Computed values

| Formula | Symmetry | Method | Remark | Calculated band-gap energy [eV] |
|---|---|---|---|---|
| Y2MgCoO6 | P21/c | HSE | - | 2.87 |
| NaGdGeO4 | Pnma | HSE | - | 5.42 |
| MgHgSn2P4 | I-4 | HSE | - | 1.35 |
| Sr6CrN5 | P63/mcm | HSE | - | 1.43 |
| Ca2SiS4 | Ama2 | HSE | - | 4.19 |
| MnV3S6 | P6322 | r²SCAN | - | 0.00 |
| Ti3N2 | P-3m1 | HSE | - | 0.00 |
| cubic CsHgCl3 | Pm-3m | HSE | - | 0.50 |
| UTeBr | Pmmn | HSE | - | 1.66 |
| RbNdF4 | Pnma | HSE | 4f levels left out | 9.14 |
| Ag3Mo2O8 | Cmce | HSE | - | 0.00 |
| SrCu(HF2)F4 | P-1 | HSE | - | 3.92 |